DFT results

Task: estimate the PET-OMAD-S (machine-learned potential) result for MgSn$_2$ [R$\bar{3}$m].
Answer: formation energy -0.09 eV per atom

Task: estimate the PBEsol result for KO$_2$Tl [R3m].
Answer: lowest optical phonon at the zone centre (negative if imaginary) 89.93 cm⁻¹, mean lattice thermal conductivity at 300 K 5.177 W/(m K), lattice thermal conductivity across the c axis at 300 K 6.174 W/(m K), lattice thermal conductivity along the c axis at 300 K 3.182 W/(m K) and mean lattice thermal conductivity at 300 K with a single isotope of each element 5.191 W/(m K)